{"compound": "TaSbNbAsO10", "space_group": "Amm2", "method": "r2SCAN", "mean electron mass [m_e]": 1.12}
{"compound": "rhombohedral MnBi2S4", "space_group": "R-3m, rhombohedral", "method": "LDA", "mean electron mass [m_e]": 0.22}
{"compound": "monoclinic InGa3Al4P6As2", "space_group": "Pm, monoclinic", "method": "PBE+D3", "mean electron mass [m_e]": 0.30}
{"compound": "monoclinic MgZnCd8Se10", "space_group": "Pm, monoclinic", "method": "PBE", "mean electron mass [m_e]": 0.07}
{"compound": "Sc2GaAlS6", "space_group": "Cm", "method": "PBEsol", "mean electron mass [m_e]": 0.58}
{"compound": "triclinic HfZrBr3Cl5", "space_group": "P1, triclinic", "method": "optB88-vdW", "remark": "doubtful", "mean electron mass [m_e]": 5.03}
{"compound": "orthorhombic Cs2PdPt2Se4", "space_group": "Fmmm, orthorhombic", "method": "LDA", "mean electron mass [m_e]": 0.72}
{"compound": "monoclinic In3Ga3Al2N8", "space_group": "Cm, monoclinic", "method": "LDA", "mean electron mass [m_e]": 0.12}
{"compound": "GeO", "space_group": "P4/nmm", "system": "sheet, 1 layer", "method": "r2SCAN+rVV10", "mean electron mass [m_e]": 0.40}
{"compound": "tetragonal Sc3InAlN5", "space_group": "I4mm, tetragonal", "method": "PBEsol", "mean electron mass [m_e]": 0.24}
{"compound": "2H-MoTe2", "space_group": "P6_3/mmc, hexagonal", "method": "r2SCAN", "mean electron mass [m_e]": 0.52}
{"compound": "monoclinic Pb7S6Se", "space_group": "C2/m, monoclinic", "method": "PBE", "remark": "doubtful", "mean electron mass [m_e]": 0.15}